Calculated properties

Task: estimate the HSE06+D3 result for urea (CH4N2O) (under 2 GPa).
Answer: lowest optical phonon at the zone centre (negative if imaginary) 31.70 cm⁻¹